DFT results

At the PET-OMAD-S (machine-learned potential) level, CaIr2SiPb [I4mm, #107] (in the unit cell of CaIr2SiGe) (remark: without LO-TO splitting) shows a top zone-centre optical mode of 480 cm⁻¹.
According to PET-OMat-S (machine-learned potential), BeAl2SiP4 [I-42m, #121] has a V/N of 18.9 Å³/atom.